formula	symmetry	system	method	shortest Sn–S bond length, q = +4 [Å]	Sn dopant offset from the lattice site at q = +4 [Å]	shortest Sn–Zn bond length, q = +1 [Å]	Sn dopant offset from the lattice site at q = +1 [Å]	shortest Sn–Zn bond length, q = 0 [Å]	Sn dopant offset from the lattice site at q = 0 [Å]
Zn4SeS3	#215	substitutional Sn impurity at the Se site, alloy with an ordered atomic arrangement	DD-RSH-CAM	2.53	1.70	2.72	0.00	2.58	0.02